Formula; Space group; System; Theory; Remark; Result; observed
Sr2HfTiO6; I4/m, no. 87; bismuth substituting for hafnium, 1 of 4 replaced; hybrid DFT (HSE06); doubtful; "net spin moment of the cell 0.500 μB; largest spin moment on one atom 0.072 μB"; -
ordered Mo0.75W0.25Si2; Immm, no. 71; -; DFT (PBEsol); -; density of states within about 0.4 eV of the Fermi level 0.127 states/eV per atom; -
KRbHg7; P3m1, no. 156; -; LDA (VWN); -; density of states within about 0.4 eV of the Fermi level 0.349 states/eV per atom; -
Lu2Zn17; R-3m, no. 166; cadmium substituting for zinc (10-fold site), 1 of 34 replaced; DFT (r2SCAN); doubtful: it includes the strain energy of another functional's geometry; substitution energy 0.81 eV; -
tetragonal BaO2; I4/mmm; (001) surface, 13.8 Å film; DFT (LDA); -; calculated smallest direct gap 2.215 eV; -
MoSeTe; Pmn21, no. 31; two-dimensional crystal, 2-layer slab; r²SCAN+rVV10; doubtful; work function 4.44 eV; -
Mo6C5; C2/m, no. 12; phosphorus substituting for carbon (site 2 of 3), 1 of 15 replaced; DFT (PBE); doubtful: it includes the strain energy of another functional's geometry; substitution energy 0.85 eV; -
Ge3Si3N8; Pm; -; PBE+D3; -; "calculated widest gap near the Fermi level 3.353 eV; calculated gap between filled and empty levels 3.353 eV"; -
ZrSnSe3S; -; two-dimensional crystal; DFT (LDA); -; work function 6.01 eV; -
(100) WMo6 surface; C2/m, no. 12; 9.0 Å thin film; DFT (r2SCAN); doubtful: it includes the strain energy of another functional's geometry; surface energy 3.16 J/m²; -
Zr3Si3N8; C2, no. 5; -; DFT (PBE); -; "density 4.619 g/cm³; mean distance to the nearest neighbour 1.813 Å; lattice constant a 9.385 Å; lattice constant b 7.400 Å; lattice constant c 6.703 Å; β of the conventional cell 133.5 °"; -
GeSi2; P1, no. 1; antimony substituting for germanium (next to 1 Ge and 3 Si), 1 of 8 replaced; DFT (PBE); doubtful: it includes the strain energy of another functional's geometry; substitution energy 0.92 eV; -
AgCu2Sn; Pmmn; (100) surface, 6.6 Å film; DFT (PBEsol); -; work function 4.58 eV; -
InVO3; R3c; -; revTPSS; -; net magnetic moment 0.40 μB per atom; -
(010) Si2CGe surface; Cm, no. 8; 6.9 Å thin film; DFT (LDA); doubtful: it includes the strain energy of another functional's geometry; surface energy 1.33 J/m²; -
CuSe2; Pnnm; (100) surface, 5.0 Å film; DFT (PBEsol); -; density of states within about 0.2 eV of the Fermi level 0.583 states/eV per atom; -
(0001) hcp Pb surface; -; 11.7 Å thin film; WC; -; work function 3.76 eV; Pb (fcc, Fm-3m): work function 4.25 eV (photoelectric emission)
Cd3Br4Cl2; P-1, no. 2; two-dimensional crystal, 1-layer-thick film; r²SCAN+D3(BJ); -; "mean distance to the nearest neighbour 2.713 Å; height between the outermost atoms 3.196 Å; lattice constant a 6.811 Å; lattice constant b 11.79 Å"; -
Zn4GeSiO8; I-4, no. 82; neutral silicon self-interstitial, 28-site supercell; DFT (PBEsol); -; largest shift of a host atom 1.501 Å; -
Sn3Sb2As; Immm; -; DFT (PBE); -; formation energy 0.00 eV per atom; -
(10-10) cinnabar HgTe surface; -; 6.9 Å thin film; DFT (LDA); -; electron affinity 4.14 eV; HgTe (F-43m): electron affinity 5.5 eV
ordered PdTe0.5S1.5; Pc, no. 7; -; PET-MAD-S 1.6 (machine-learned potential); doubtful: it relaxed to a cell whose proportions differ from the given one's by over 8%; volume 22.0 Å³ per atom; -
Cu3TeS3Cl; R3m, no. 160; neutral vacant chlorine site, 32-atom supercell, referenced to the pure elements; DFT (r2SCAN); -; formation energy 2.53 eV; -
Cd2AsPTe6; Cm, no. 8; -; PBE+D3(BJ); -; volume 30.5 Å³ per atom; -